[GGA-PBE] PrCdMg2 in Fm-3m: near-Fermi-level density of states (DOS, window half-width ≈ 0.4 eV) = 1.731 states/eV per atom, DOS spin polarization near E_F = 76.81 %, Voigt–Reuss–Hill shear modulus = 17.85 GPa, E_Hill = 46.06 GPa, C11 = 54.11 GPa, C12 = 27.83 GPa